Simulation summary

B1 magnesium oxide, complex formed by a Li dopant on a Mg site and a Ti dopant on a Mg site, charge 0, spin 1/2, about Cs symmetry, nucleus: Ti with 6 O at 1.97 to 2.13 Å, part of the defect and with the most spin
functional: r²SCAN on HSE06 geometries
remark: not checked against measurements
quadrupole coupling constant eQV_zz/h for titanium-47: 31.2 MHz

tetragonal STO, Co dopant on a Ti site, charge -1, spin 2, about C1 symmetry, nucleus: Ti with 6 O at 1.87 to 2.06 Å, 3.88 Å from the atom with the most spin
functional: r²SCAN on HSE06 geometries
remark: not checked against measurements; the ground state is unsure; some of the distortion may be the host's own; the sign means little, as η is near 1
quadrupole coupling constant eQV_zz/h for titanium-47: -5.11 MHz